According to PBEsol, diffusion of the pair of substitutional P and a vacancy on Al sites along the Σ5 (310)[001] symmetric tilt grain boundary in L12 Al3Sc (remark: not checked against measurements) has a segregation energy referenced to the identical defect in bulk Al3Sc (negative values favor segregation) of -1.96 eV.